Compound & Space group & System & Theory & Result \\
\hline
chalcopyrite AgInTe2(101) surface & - & Ag termination above Te and Ag, from the bulk band edges & HSE06 & electron affinity 4.4 eV \\
InNbO4 & P2/c & (001) surface, ending in O over O and InNb & r2SCAN & surface energy 1.4 J/m2 \\
C3H4CuN3S & P21/c & - & HSE06 & theoretical layer band gap 3.03 eV \\
Cr2.25Ta0.75B4 & Immm, #71 & random solid solution & r2SCAN & formation energy -0.4 eV/atom \\